Hf6C3N2O [P-1] | r²SCAN | density of states within about 0.4 eV of the Fermi level: 0.220 states/eV per atom